First-principles data

r2SCAN+rVV10 gives Ru<sub>2</sub>NiLa<sub>4</sub>Si in Pm, No. 6 a volume per atom of 23.6 Å³/atom.